Computed values

| crystal | symmetry | case | method | remark | result |
|---|---|---|---|---|---|
| Ho2 P1 Se1 | Pmmn, No. 59 | (010) face | the study of adsorption in HSE06+D4 (starting from r2SCAN's structures) | - | adsorption energy of H by HSE06+D4 0.09 eV |
| As1 Hf1 Ti1 | Pnma, No. 62 | (210) face | the study of adsorption in HSE06+D4 (starting from r2SCAN's structures) | - | adsorption energy of H by HSE06+D4 -1.47 eV; adsorption energy of N by HSE06+D4 -2.82 eV; adsorption energy of H less that of N by HSE06+D4 1.35 eV |
| As1 F1 Sr1 Zn1 | P4/nmm, No. 129 | (102) face | the study of adsorption in HSE06+D4 (starting from r2SCAN's structures) | at this coverage | adsorption energy of H by HSE06+D4 0.99 eV |
| Hg1 La3 N1 | C2/m, No. 12 | (20-1) face | the study of adsorption in HSE06+D4 (starting from r2SCAN's structures) | - | adsorption energy of H by HSE06+D4 -1.02 eV |
| Pd5GaP | P4/mmm | (112) surface | the study of adsorption in HSE06+D4 (starting from r2SCAN's structures) | - | adsorption energy of H by HSE06+D4 -0.87 eV |
| Ag6 Pt1 | R-3m, No. 166 | (11-20) face | the study of adsorption in HSE06+D4 (starting from r2SCAN's structures) | - | adsorption energy of H by HSE06+D4 -0.53 eV; adsorption energy of CO by HSE06+D4 -1.81 eV; adsorption energy of H less that of CO by HSE06+D4 1.28 eV |
| Mo1 O3 Y1 | Pnma, No. 62 | (121) face | the study of adsorption in HSE06+D4 (starting from r2SCAN's structures) | - | adsorption energy of H by HSE06+D4 -1.28 eV |
| Ti6CN | P-31c | (2-1-12) surface | the study of adsorption in HSE06+D4 (starting from r2SCAN's structures) | on one of two sides that nearly tie | adsorption energy of H by HSE06+D4 -1.63 eV |
| half-Heusler TiNiSb | - | (111) face | the study of adsorption in HSE06+D4 (starting from r2SCAN's structures) | - | adsorption energy of H by HSE06+D4 -1.11 eV; adsorption energy of Cl by HSE06+D4 -2.66 eV; adsorption energy of H less that of Cl by HSE06+D4 1.54 eV |
| Mo3 Rb1 Se3 | P63/m, No. 176 | (10-10) face | the study of adsorption in HSE06+D4 (starting from r2SCAN's structures) | at this coverage | adsorption energy of H by HSE06+D4 0.98 eV; adsorption energy of OH by HSE06+D4 0.65 eV; adsorption energy of H less that of OH by HSE06+D4 0.33 eV |
| C1 N1 Y4 | R-3m, No. 166 | (0001) face | the study of adsorption in HSE06+D4 (starting from r2SCAN's structures) | on one of two sides that nearly tie | adsorption energy of H by HSE06+D4 -1.53 eV; adsorption energy of H less that of N by HSE06+D4 1.14 eV |
| Ag1 As1 In2 Te2 | I-4m2, No. 119 | (001) face | the study of adsorption in HSE06+D4 (starting from r2SCAN+rVV10's structures) | at this coverage | adsorption energy of H by HSE06+D4 1.71 eV |